First-principles data

W2Be3Gd2O12 in I4_1/acd; HSE06; calculated band gap 4.05 eV
CrMg4S5 in C2/m; HSE06; calculated band gap 1.85 eV
NbC in P6_3/mmc; r²SCAN; calculated band gap 0.00 eV; vs experiment: NbC (NaCl type, Fm-3m): band gap = 0 eV (a metal, no gap)
Sr6SnO8 in Fm-3m; HSE06; calculated band gap 3.98 eV
AlTl5O4 in P2_1/c; HSE06; calculated band gap 2.39 eV
TaOCl2 in C2/m; HSE06; calculated band gap 1.81 eV
BeAg2SiO4 in I-4; PBEsol; calculated band gap 0.89 eV
stannite Ag2ZnSiSe4 in I-42m; HSEsol; calculated band gap 1.39 eV